Q: What does r²SCAN give for Lu3O4 [Pnma]?
A: The computed minimum direct band gap is 0.68 eV.

Task: estimate the r²SCAN result for Ta4Si [Ccce].
Answer: density ρ 14.55 g/cm³, formation energy ΔE_cp relative to the most competing phases 102 meV/atom, cohesive energy 7.58 eV atom⁻¹ and total DOS at the Fermi energy 0.60 per eV per atom

Task: estimate the r²SCAN result for SrCuIn5 [I4/mmm].
Answer: density ρ 6.71 g/cm³, formation energy ΔE_cp relative to the most competing phases 24 meV/atom, cohesive energy 2.81 eV atom⁻¹ and total DOS at the Fermi energy 0.31 per eV per atom

Q: What does r²SCAN give for ZrNb2O7 [Cm]?
A: The computed bandgap is 2.83 eV.

Q: What does r2SCAN+U give for Li16Cu8V7O28(PO4) [P1]?
A: The bulk modulus K is 83 GPa.

Task: estimate the r²SCAN result for TiMn2Rh [P4/mmm].
Answer: magnetization M 0.00 μB per atom

Q: What does r²SCAN give for In6IrO12 [R-3]?
A: The volume is 12.2 A^3/atom.

Q: What does r²SCAN give for Bi2MnO6 [P312]?
A: The G-modulus is 58 GPa and the Young modulus is 153 GPa.

Q: What does r²SCAN give for Cu2Mg2O3 [Pm]?
A: The E_form is -1.89 eV atom⁻¹.

Task: estimate the r²SCAN result for Gd2MgO4 [Pbam].
Answer: maximum local magnetic moment 6.85 Bohr magnetons, saturation magnetisation μ_0M_s 0.00 T and lowest energy among non-FM spin configurations, referenced to FM -2 meV per magnetic atom

Task: estimate the r2SCAN+U result for Bi3FeO6 [Cmc21].
Answer: density ρ 8.38 g/cm³ and formation energy ΔE_cp relative to the most competing phases 70 meV/atom

Task: estimate the r2SCAN+rVV10 result for CuPdP2O7 [Cc].
Answer: G-modulus 38.2 GPa and Young modulus 100 GPa

Task: estimate the r2SCAN+rVV10 result for BaHgSnTe4 [P4/nbm].
Answer: volume 38.0 A^3/atom

Task: estimate the r2SCAN, under hydrostatic pressure result for Al4GeO8 [P21/c].
Answer: bulk modulus from hydrostatic compression 255 GPa

Q: What does r2SCAN+rVV10 give for HfC2O5 [P1]?
A: The magnetization M is 0.00 μB per atom.

Q: What does r2SCAN+rVV10 give for MoAu3P2 [Pccm]?
A: The E_form is -0.01 eV atom⁻¹.

Q: What does r2SCAN+rVV10 give for Sn2IrO6 [Pnnm] (remark: the magnetic order is undecided)?
A: The magnetization M is 0.11 μB per atom.

Task: estimate the SCAN result for Na2SiO3 [Cmc21].
Answer: density ρ 2.69 g/cm³
In experiments on it, the density is 2.614 g/cm³.

Task: estimate the AFQMC on cohesion (with the RPA's size correction) result for LiBe4P3 [I-4m2].
Answer: AFQMC cohesive energy 3.73 eV atom⁻¹ and relative correlation contribution to the cohesive energy 36 %

Q: What does r2SCAN+U give for TlLaCu6O8 [Fm-3m]?
A: The magnetization M is 0.00 μB per atom.

Task: estimate the r²SCAN result for Ba7Ir6O19 [C2/m].
Answer: resultant moment per magnetic site with spin orientations relaxed 0.00 Bohr magnetons

Q: What does HSE give for LiMgCdInTe4 [I-4]?
A: The E_form is -0.79 eV atom⁻¹.

Task: estimate the r2SCAN+rVV10 result for Nb2MoTe4 [P21/m].
Answer: E_form -0.32 eV atom⁻¹

Q: What does r²SCAN give for a (011) slab of LaVMnB6 [Imm2]?
A: The surface energy σ is 2.36 J/m^2.